First-principles data

crystal	space group	case	method	remark	γ$_{surf}$ [J m⁻²]
U$_{2}$Ir$_{2}$Sn(100) surface	P4/mbm	11.4 Å film	PBEsol	-	1.94
InBi3Te4	I4/mmm	(100) surface, 12.8 Å film	PBEsol	-	0.25
CoPtNiAl(11$\bar{2}$0) surface	R3m	4.0 Å film	MACE-MPA-0 (machine-learned potential)	-	1.74
ZrAuGa(110) surface	F$\bar{4}$3m	13.2 Å film	r2SCAN	-	1.91
Ir$_{2}$Ni$_{8}$Zn(001) surface	C2/m	10.9 Å film	PBEsol	-	3.17
Sc3Cu4Si2	P-62m	(10-10) surface, 16.4 Å film	r2SCAN	-	1.88
Mg$_{2}$Au$_{3}$Bi(101) surface	P4/mmm	6.3 Å film	r2SCAN	-	0.89
Sc$_{2}$HfGe$_{2}$(100) surface	P4/mbm	3.6 Å film	HSEsol	doubtful: it includes the strain energy of another functional's geometry	2.06
Pd$_{6}$Sb$_{2}$P(10$\bar{1}$0) surface	P$\bar{6}$2m	18.0 Å film	HSE06	doubtful: it includes the strain energy of another functional's geometry	0.65
Mg$_{2}$NiO$_{3}$(11$\bar{2}$0) surface	P$\bar{3}$m1	8.9 Å film	rigid-ion Morse (force field)	-	2.03
YZrZn$_{2}$(110) surface	Fm$\bar{3}$m	7.2 Å film	r2SCAN	-	1.36
In$_{5}$Te$_{2}$Se$_{2}$S(11$\bar{2}$0) surface	R3m	4.2 Å film	HSE06	doubtful: it includes the strain energy of another functional's geometry	0.08